Simulation summary

interstitial B at the coincidence interface of NiAl(110) with Ta-terminated WC-type TaN(0001) (one solute atom per 1.51 nm², matched at 13:20 surface cells, rotated by 16.1°, TaN strained by 1.5% and -0.6%) was studied in r2SCAN (remark: not checked against measurements; an idealized interface, with no sites tried inside the TaN; the host has moments that may be an artifact; the conductor would break within itself first), where its free-surface segregation energy from an interstitial site in bulk NiAl (negative if bound) (solute on the TaN fracture surface) equals -3.16 eV.
oxygen interstitial at the coincident-site interface joining NiAl(110) to the Si-terminated 3C-SiC(111) face (1.16 nm² of interface per solute atom, surface cell ratio 10:14, relative rotation 10.9°, residual SiC strain 1.4% / -0.6%) was studied in r2SCAN (remark: not checked against measurements; an idealized interface, with no sites tried inside the SiC), where its free-surface segregation energy from an interstitial site in bulk NiAl (negative if bound) (solute on the NiAl fracture surface) equals -2.65 eV.
interstitial C at the coincidence interface of NiAl(110) with two sheets of graphene (one solute atom per 1.04 nm², matched at 9:20 surface cells, rotated by 30°, graphene strained by 0.8% and -1.2%) was studied in r²SCAN+rVV10 (remark: not checked against measurements; an idealized interface, with no sites tried inside the graphene; may not be fully relaxed), where its free-surface segregation energy from an interstitial site in bulk NiAl (negative if bound) (solute on the graphene fracture surface) equals 3.46 eV.
interstitial F at the coincidence interface of NiAl(110) with Ru(0001) (one solute atom per 0.93 nm², matched at 8:15 surface cells, rotated by 30°, Ru strained by -0.2% and -2.2%) was studied in r2SCAN (remark: not checked against measurements; an idealized interface, with no sites tried inside the Ru; the conductor would break within itself first), where its free-surface segregation energy from an interstitial site in bulk NiAl (negative if bound) (solute on the NiAl fracture surface) equals -3.84 eV.